DFT results

[optB86b-vdW] TaAgCo4 (F-43m): ΔE_f = -0.03 eV/atom